Formula; Symmetry; Case; Theory; Result
Ga3RhCa; I4mm, no. 107; -; DFT (PBEsol); resistivity at 300 K 28.7 μΩ cm
Sc2InAlN4; P2/m; +2.4% uniaxial strain along [100]; PET-OMAD-S (machine-learned potential); volume 11.0 Å³ per atom
1T-Sc2CCl2; -; -; r2SCAN+D3(BJ); volume 18.0 Å³ per atom
CrBaF6; R-3m, no. 166; pressurized to 8 GPa; DFT (r2SCAN); change in volume -9.413 %